DFT (r2SCAN) run on initially bare Ge(100), with buckled dimers (p(2×2)), then modified (added Br: 1.6 per nm²), recoil ejection of GeBr from the surface, kick along the outward normal to the group GeBr as a whole, which has 3 Ge-Ge bonds to the surface and whose Ge lies 2.18 Å below the highest atom, 1.28 nm² cell at 0 K (remark: Bader's method divides the host's own bonds unreliably) finished: initial Bader charge of the Ge recoil atom = 0.37 e, mean partial charge from Bader analysis on the germanium attached to it before momentum transfer = 0.08 e